Simulation summary

With r²SCAN+rVV10, we obtain for CdSb2O4 (C2/m, #12) a Fröhlich coupling α of the holes of 2.69, a binding of the holes' large polaron of 141.8 meV, a static permittivity behind the polarons of 16.0 and a mean energy of the longitudinal polar phonons of 53 meV.